rSCAN gives IrTe₂ in No. 12 (remark: doubtful: it includes the strain energy of another functional's geometry) an E_form of -0.35 eV/atom. PBEsol predicts that NbSi2C3 in P3m1 has an E_form of 0.02 eV/atom. TPSS gives ordered Ga₀.₂Al₀.₈Sb in No. 160 (remark: doubtful: it includes the strain energy of another functional's geometry) an E_form of -0.13 eV/atom. MACE-MPA-0 (machine-learned potential) gives Hg₂Y₂Cs₂Se₅S in No. 38 an E_form of -1.25 eV/atom. WC predicts that AlGaNP in No. 31 (remark: doubtful: it includes the strain energy of another functional's geometry) has an E_form of -0.48 eV/atom. r2SCAN predicts that ordered Ge₀.₂₅Si₀.₇₅ in No. 31 (remark: doubtful: it includes the strain energy of another functional's geometry) has an E_form of 0.01 eV/atom. r2SCAN+rVV10 gives Y2Ni2Ge in Immm (remark: doubtful: it includes the strain energy of another functional's geometry) an E_form of -0.64 eV/atom. PBE predicts that NaAgClBr in R3m (remark: doubtful: it includes the strain energy of another functional's geometry) has an E_form of -1.05 eV/atom. SevenNet-l3i5 (machine-learned potential) predicts that SnRb₂Br₄Cl₂ in No. 139 has an E_form of -1.38 eV/atom. revPBE predicts that NbTaLi₂O₆ in No. 148 (remark: doubtful: it includes the strain energy of another functional's geometry) has an E_form of -2.55 eV/atom. LAK predicts that B₁₂GeC₂ in No. 8 (remark: doubtful: it includes the strain energy of another functional's geometry) has an E_form of -0.06 eV/atom. PBEsol gives Al₂YLaO₆ in No. 121 an E_form of -3.43 eV/atom.